Computed values

* non-crystalline In–Ga–Zn oxide with [In]:[Ga]:[Zn] = 5:1:3, In atom (bonded to 5 O; 3.92 Å from the defect) at interstitial H (charge -1; as H on metal; nearest metals In at 2.0 Å, In at 2.1 Å, In at 2.3 Å, Zn at 2.8 Å and Ga at 3.4 Å): r²SCAN (remark: not checked against measurements; a learned potential made the glass; usually not the lowest form at this charge; without the cell's charged background, about 0.2 eV higher per unit of positive charge; with the core hole its sign may differ) initial-state In 1s binding-energy shift (relative to its element's mean in the defect-free film) 0.26 eV, initial-state In 1s binding-energy shift (relative to the same atom without the defect) 0.10 eV
* amorphous-phase InGaZnO4, In atom (bonded to 5 O; to 6 O without the defect; 3.77 Å from the defect) at interstitial H (charge -1; as H on metal; nearest metals Zn at 1.6 Å, Ga at 1.8 Å, Ga at 2.7 Å, In at 3.1 Å and Ga at 3.3 Å): r²SCAN (remark: not checked against measurements; a learned potential made the glass; usually not the lowest form at this charge; without the cell's charged background, about 0.2 eV higher per unit of positive charge; with the core hole its sign may differ) initial-state In 1s binding-energy shift (relative to its element's mean in the defect-free film) 0.02 eV, initial-state In 1s binding-energy shift (relative to the same atom without the defect) -0.41 eV
* non-crystalline In–Ga–Zn oxide with [In]:[Ga]:[Zn] = 3:1:1, In atom (with a share of the trapped electrons; neighbours O at 2.15, 2.15 and 2.38 Å; nearest metal In at 3.22 Å; 2.46 Å from the defect) at an O vacancy holding one H (charge -1; as H on metal; the missing O was bonded to 2 In and 1 Ga; nearest metals Ga at 1.9 Å, In at 2.2 Å, In at 2.5 Å, In at 3.5 Å and In at 3.7 Å): r²SCAN (remark: not checked against measurements; a learned potential made the glass; it may ionize in a larger cell; metals trap two of the electrons, and in HSE06 such forms are almost never as stable as charge +1; without the cell's charged background, about 0.2 eV higher per unit of positive charge; with the core hole its sign may differ) initial-state In 1s binding-energy shift (relative to its element's mean in the defect-free film) -0.05 eV, initial-state In 1s binding-energy shift (relative to the same atom without the defect) -0.51 eV
* non-crystalline In–Ga–Zn oxide with [In]:[Ga]:[Zn] = 1:1:2, In atom (bonded to 4 O; to 5 O without the defect; 2.32 Å from the defect) at an O vacancy (charge +2; the missing O was bonded to 1 In, 1 Ga and 2 Zn; nearest metals Zn at 1.7 Å, In at 2.3 Å, Ga at 2.5 Å, Zn at 3.1 Å and Zn at 3.3 Å): r²SCAN (remark: not checked against measurements; a learned potential made the glass; includes a lasting rearrangement of the glass; without the cell's charged background, about 0.2 eV higher per unit of positive charge; with the core hole its sign may differ) initial-state In 1s binding-energy shift (relative to its element's mean in the defect-free film) 0.59 eV, initial-state In 1s binding-energy shift (relative to the same atom without the defect) 0.68 eV